Formula  Symmetry  Method  Bulk modulus K [GPa]
La31 Pb1  Pm3̄m  r²SCAN  25